Calculated properties

We ran LDA on Mn₂Co₄GeSb (space group R3̄m) ((0001) in-plane biaxial strain of -3%) and found that its calculated bandgap is 0.00 eV.
When beta-tridymite SiO2 (space group P63/mmc) (-3% biaxial strain in the (11-20) plane) is calculated with PBE0@PBE, the calculated bandgap is 7.79 eV. As measured, unstrained SiO2 (quartz, P3121) has a band gap of 9.0 eV (approximate).
We ran HSE06@PBE on Sr₃Pb₃Nb₄S₁₆ (space group C2/m) (cell parameters taken from Ba₃Pb₃Nb₄S₁₆) and found that its calculated bandgap is 2.63 eV.
When CaCl2-type CaBr₂ ((100) in-plane biaxial strain of -2.4%) is calculated with B3LYP, the calculated bandgap is 6.18 eV.
We ran WC on Al2PAs (space group P3m1) (+3% biaxial strain in the (0001) plane) and found that its calculated bandgap is 1.30 eV.
We ran GGA-PBEsol on K₂HI (space group P4/mmm) (P = 1 GPa) and found that its calculated bandgap is 2.38 eV.
We ran AM05 on HfNb₅ (space group P2/m) and found that its calculated bandgap is 0.00 eV.
When GeSi₅ (space group C2/m) (+2% [010] uniaxial strain) is calculated with GGA-PBEsol, the calculated bandgap is 0.26 eV.
We ran HSE on TlAlH4 (space group I4/mcm) and found that its calculated bandgap is 0.62 eV.
When CdMg₄O₅ (space group I4̄m2) (+1.6% equibiaxial strain in (001), other strain components zero) is calculated with GGA-PBEsol, the calculated bandgap is 1.75 eV.
We ran PBEsol+SOC on WSiC₂ (space group P3m1) and found that its calculated bandgap is 0.00 eV.
We ran GW (G0W0 from PBE) on TiO2 (space group Fm-3m) (on the lattice of ZrO2) and found that its calculated bandgap is 1.80 eV. In the lab, unstrained TiO2 (anatase, I41/amd) shows a band gap of 3.2 eV (bulk value).
We ran r²SCAN on Mg₃Cd₃Sb₄ (space group P4̄2m) (P = 6 GPa) and found that its calculated bandgap is 0.00 eV.
When WO₃ (space group Pm3̄m) is calculated with GGA-PBE, the calculated bandgap is 0.57 eV. Measurements on WO3 (P21/c) find a band gap of 2.6 eV (bulk).
When Cs₄HfTiCl₁₂ (space group R3̄m) (P = 2 GPa) is calculated with RPBE, the calculated bandgap is 2.41 eV.
We ran r2SCAN+rVV10 on Ti6ZnSn (space group P-6m2) (+1% biaxial strain in the (11-20) plane) and found that its calculated bandgap is 0.00 eV.